First-principles data

CuNiO₂ (Pmmm, No. 47) by N12 -> enthalpy of formation -0.50 eV/atom
GaClBr₂ (P1, No. 1) by HSE06+D3(BJ) -> enthalpy of formation -1.14 eV/atom
calcium zirconate (R3̄c, No. 167) by PBEsol -> enthalpy of formation -3.35 eV/atom; vs experiment: CaZrO3 (Pnma): formation enthalpy = -1765.2 kJ/mol, or -3.6591 eV/atom (298 K)
Ta₂PtPd (Cmmm, No. 65) by HSE06 (remark: doubtful: it includes the strain energy of another functional's geometry) -> enthalpy of formation -0.57 eV/atom
Mg3CdO4 (P4/nmm) by SevenNet-0 (machine-learned potential) -> enthalpy of formation -2.22 eV/atom
Zn₃PI₃ (Pm, No. 6) by WC -> enthalpy of formation -0.49 eV/atom
Hf₄AsGeN₂ (P6̄m2, No. 187) by MACE-MPA-0 (machine-learned potential) -> enthalpy of formation -1.19 eV/atom
Sc2GaSi2 (P4/mbm) by optPBE-vdW -> enthalpy of formation -0.61 eV/atom
TiMo4 (R-3m) by RPA@r²SCAN -> enthalpy of formation -0.13 eV/atom
BaMgB₂O₅ (C2, No. 5) by r²SCAN+D3(BJ) -> enthalpy of formation -2.93 eV/atom
MgCd₃SSe₃ (R3m, No. 160) by PBEsol -> enthalpy of formation -0.74 eV/atom
Sc₂GeS (I4̄2d, No. 122) by PBEsol -> enthalpy of formation -0.85 eV/atom
Na₂InGaSe₄ (I4̄, No. 82) by r²SCAN+D3(BJ)-ATM -> enthalpy of formation -1.00 eV/atom
K₄PtP₂S₈ (P1̄, No. 2) by HSE06 -> enthalpy of formation -0.96 eV/atom
Cd₂Sn₂BiAs₃ (C2, No. 5) by LDA (remark: doubtful: it includes the strain energy of another functional's geometry) -> enthalpy of formation -0.01 eV/atom
ZrOsGe (P6̄2m, No. 189) by BEEF-vdW -> enthalpy of formation -0.61 eV/atom
Ir₂Co₄AlGa₅ (I4/mmm, No. 139) by optB86b-vdW (remark: doubtful: it includes the strain energy of another functional's geometry) -> enthalpy of formation -0.38 eV/atom
MgMo4AlC2 (P-6m2) by MACE-MPA-0 (machine-learned potential) -> enthalpy of formation -0.07 eV/atom
Ru₂AuAl₃ (P4/mmm, No. 123) by PBEsol -> enthalpy of formation -0.64 eV/atom
ScGaN2 (Amm2) by PBEsol -> enthalpy of formation -1.06 eV/atom
Ga₂SSe₂ (I4₁md, No. 109) by rev-vdW-DF2 (remark: doubtful: it includes the strain energy of another functional's geometry) -> enthalpy of formation -0.58 eV/atom
PtRhAl₂ (Fm3̄m, No. 225) by PBEsol -> enthalpy of formation -1.00 eV/atom
WMo₂Al (P4₂/mmc, No. 131) by r²SCAN-L -> enthalpy of formation -0.19 eV/atom
silicon disulfide (I4/mcm, No. 140) by HSE06 -> enthalpy of formation 0.33 eV/atom; vs experiment: SiS2 (Ibam): formation enthalpy = -250.6 kJ/mol, or -0.8658 eV/atom (298 K)
NbReSSe3 (P3m1) by HSE06+D3(BJ) -> enthalpy of formation -0.68 eV/atom
CoPtH₆ (R3̄, No. 148) by rSCAN (remark: doubtful: it includes the strain energy of another functional's geometry) -> enthalpy of formation 0.12 eV/atom
Ba4BiTaO8 (Cmmm) by PBEsol -> enthalpy of formation -2.62 eV/atom
ZrTiCu (P4/nmm, No. 129) by LDA (remark: doubtful: it includes the strain energy of another functional's geometry) -> enthalpy of formation -0.11 eV/atom
BeHg₅Se₄Te₂ (P3m1, No. 156) by LDA -> enthalpy of formation -0.15 eV/atom
FePtPdNi₅ (P4/mmm, No. 123) by r²SCAN -> enthalpy of formation -0.06 eV/atom
In₄AlP₄Sb (Imm2, No. 44) by PBEsol -> enthalpy of formation -0.21 eV/atom
Al₂Se₂Te (I4₁md, No. 109) by PBEsol -> enthalpy of formation -0.69 eV/atom